Computed values

HSE06 gives ordered Sr₀.₇₅Ca₀.₂₅B₂O₄ (#3) a calculated VBM–CBM gap of 6.85 eV.